Simulation summary

At the HSE06-D3(BJ)//r2SCAN+rVV10 level, the etch reaction LaCl3(s) + 2 PF3(g) → LaCl3(PF3)2(g) of LaCl3 bulk [P63/m] (remark: only r2SCAN+rVV10 has a lab check's verdict) shows an overall reaction energy per atom removed of 2.82 eV.
According to HSE06 hybrid DFT, a complex of substitutional Ag on the Zn site and an O vacancy defect in wurtzite zinc oxide [P63mc] (lowest formation energy configuration for each q) (remark: not checked against measurements) has a relaxation volume (charge +2, Fermi level at the valence band top) of 17.8 Å³, a relaxation volume (charge +2, Fermi level at the conduction band bottom) of 22.9 Å³, a slope of the formation energy with tensile biaxial strain in the (001) plane (charge +2, Fermi level at the valence band top) of -270 meV/%, a slope of the formation energy with tensile strain under uniaxial stress along [100] (charge +2, Fermi level at the valence band top, minimum over orientations) of -112 meV/% and a slope of the formation energy with tensile strain under uniaxial stress along [100] (charge +2, Fermi level at the valence band top, maximum over orientations) of -58 meV/%.
At the HSE06 hybrid DFT level, substitutional Ag on the Hf site in HZO [Pc] (polar orthorhombic phase, Hf and Zr in alternate (001) planes, charge +1, spin 1, about C1 symmetry, nucleus: O with 2 Zr at 2.18 to 2.27 Å, 1 Hf at 2.24 Å, 1 O at 2.35 Å and 1 Ag at 2.52 Å, with the most spin) (remark: a lower, rearranged state exists) shows a net p spin on the atom (in its PAW sphere) of 0.615 electrons.
According to r2SCAN with HSE06 band edges, substitutional K on the Zn site in inverse spinel zinc orthostannate [P4122] (Wyckoff 4c, CN = 4 (O), d_avg = 1.99 Å, μ_i = μ_i(elemental phase)) (remark: not converged with the cell's size; not checked against measurements) has a formation energy with Fermi level in mid gap of 2.39 eV and a most stable charge with Fermi level in mid gap of -1 e.
At the DFT (PBEsol) level, Ba,Mo:HfO2, orthorhombic Pbcn, 6.25% Ba + 6.25% Mo on cation sites (fully relaxed, single Hf28Ba2Mo2O64 SQS) (remark: not checked against measurements) shows a shortest edge of the pseudocubic cell of 4.984 Å, a middle edge of the pseudocubic cell of 5.168 Å and a longest edge of the pseudocubic cell of 5.668 Å.
At the r2SCAN meta-GGA level, S diffusion along the Σ5 (001) twist grain boundary in fcc Rh (remark: this method missed its lab check) shows a migration barrier of the pair of substitutional S and a vacancy on Rh sites (along [310]) of 0.91 eV, a migration barrier of the pair of substitutional S and a vacancy on Rh sites (along [-130]) of 0.95 eV, a migration barrier of the S interstitial or interstitialcy (along [310]) of 0.97 eV and a migration barrier of the S interstitial or interstitialcy (along [-130]) of 0.96 eV.
According to DFT (PBEsol), interfacial Zn in the Mo(110)/N-TiN(111) coincidence interface (N-terminated TiN) (Γ = 1/0.98 atoms/nm², 14:13 interface supercell, twisted by 0.8°, TiN lattice strained 0.2% and -2.7%) (remark: the same calculation in r2SCAN missed its lab check; an idealized interface, with no sites tried inside the TiN; the fracture surfaces are metastable) has a Rice-Wang change in the work of separation per solute atom (negative if embrittling) (solute on the Mo fracture surface) of -1.25 eV.
At the DFT (PBEsol) level, Mn on the Si sublattice at the Σ5 (310)[001] symmetric tilt GB of NiSi2 with the fluorite structure (1 solute atom per 0.92 nm²) (remark: not checked against measurements; may depend strongly on the coverage; the fracture surfaces are metastable; the cut leaves faces that lie above the crystal's plain ones) shows a Rice-Wang change in the work of separation per solute atom (negative if embrittling) (solute left where the cleavage finds it) of 0.37 eV.